Calculated properties

| formula | space group | system | theory | density of states within about 0.4 eV of the Fermi level [states/eV per atom] |
|---|---|---|---|---|
| Nb4Ta2Si5 | C2/c, No. 15 | neutral Nb-on-Ta antisite, 44 atoms per supercell | SOGGA | 0.512 |